With PBE, we obtain for HfTiO4 (space group Pmmm) (remark: doubtful) a mean electron mass of 1.01 electron masses.

With PBE, we obtain for PbCu2O2 (space group C2/c) (biaxial ε_∥ = -0.75%, (001) plane) a mean electron mass of 0.42 electron masses.

Calculations on Ca4GeN4 (space group P21/c) (+3% biaxial strain parallel to (010), zero out-of-plane strain) with r2SCAN yield a mean electron mass of 0.35 electron masses.

Calculations on InAlO3 (space group R32) (-0.5% biaxial strain in the (0001) plane) with PBEsol yield a mean electron mass of 0.27 electron masses.

With SCC-DFTB (tight binding), we obtain for lonsdaleite (C) (space group P63/mmc) (biaxial ε_∥ = -1%, (0001) plane) a mean electron mass of 0.47 electron masses. In the lab, unstrained C (diamond, Fd-3m) shows an electron mass of 0.386 m_e (single crystal, conductivity, time-resolved cyclotron resonance).

With rev-vdW-DF2, we obtain for GeBi4Te7 (space group P-3m1) (biaxial ε_∥ = +3%, (0001) plane) (remark: doubtful: the gap is so narrow that the bands may be inverted) a mean electron mass of 0.11 electron masses. In the lab, GeBi4Te7 (P-3m1) shows an electron mass of 0.27 m_e (298 K, conductivity mass, strongly degenerate n-type, plasma-edge reflectivity).

With PBEsol, we obtain for BaSrHfTiO6 (space group P4/nmm) (-2.25% biaxial strain in the (001) plane, other dimensions held) (remark: doubtful) a mean electron mass of 0.61 electron masses.

With PBE, we obtain for ZrBa2Si2O8 (space group P4bm) (biaxial ε_∥ = -3%, (001) plane) a mean electron mass of 0.50 electron masses.

Calculations on AlGa3As4 (space group Amm2) (at a pressure of 8 GPa) with RPBE+D3 (remark: doubtful) yield a mean electron mass of 0.20 electron masses.

With GFN1-xTB (tight binding), we obtain for anatase TiO2 (remark: doubtful) a mean electron mass of 1.04 electron masses. When it is measured, the electron mass is 1 m_e (anatase, single crystal).

Calculations on MoWSSe3 (space group P3m1) with rev-vdW-DF2 yield a mean electron mass of 0.54 electron masses.

Calculations on SnMgO2 (space group P4mm) with PBE+D3(BJ) yield a mean electron mass of 0.51 electron masses.

With LAK, we obtain for a two-dimensional crystal of InAgI2 (remark: doubtful: the k-points may have missed a band edge, or a crossing of bands) a mean electron mass of 0.55 electron masses.

Calculations on Cu2GaAlO4 (space group Pnnm) (-3% biaxial strain in the (001) plane) with TASK yield a mean electron mass of 0.66 electron masses.

With PBE, we obtain for Ga3AlN4 (space group R-3m) (+0.75% biaxial strain in the (0001) plane) a mean electron mass of 0.26 electron masses.

Calculations on GaIn3Te4 (space group P3m1) (biaxial ε_∥ = -3%, (0001) plane) with r2SCAN+D3(BJ) yield a mean electron mass of 0.36 electron masses.

With PBE, we obtain for delafossite-type TaCuN2 (remark: doubtful) a mean electron mass of 0.33 electron masses.

Calculations on Al2Ga3InN6 (space group Cm) (+2% axial strain along [010] at fixed cross-section) with rSCAN yield a mean electron mass of 0.21 electron masses.

With GFN1-xTB (tight binding), we obtain for GeSi11 (space group Cm) (biaxial ε_∥ = +3.6%, (001) plane) (remark: doubtful: the gap is so narrow that the bands may be inverted) a mean electron mass of 0.39 electron masses.

With PBE, we obtain for HfZrPb2O6 (space group R3m) (uniaxially strained by -0.8% along [0001]) a mean electron mass of 0.36 electron masses.

With r2SCAN, we obtain for HfZr3O8 (space group P4/mmm) (at a pressure of 1.5 GPa) a mean electron mass of 0.90 electron masses.

Calculations on TiHfSrPbO6 (space group F-43m) with WC yield a mean electron mass of 0.65 electron masses.

With r2SCAN+D3(BJ), we obtain for CuBr (space group Fm-3m) a mean electron mass of 0.33 electron masses. Experiment gives CuBr (zinc blende, F-43m) an electron mass of 0.21 m_e.

With PBE+D3, we obtain for Zn3CdO4 (space group Cm) a mean electron mass of 0.09 electron masses.